Simulation summary

LaCu3Ni2 (Cmmm) by SCAN (remark: doubtful: it includes the strain energy of another functional's geometry) => LaNi5–LaCu5 mixing energy (P6/mmm endmembers as reference) -27.89 meV/atom